formula  symmetry  method  bulk modulus B$_0$ [GPa]
ordered KTe$_{0.5}$Se$_{1.5}$  P2$_1$/c, no. 14  r²SCAN+rVV10  13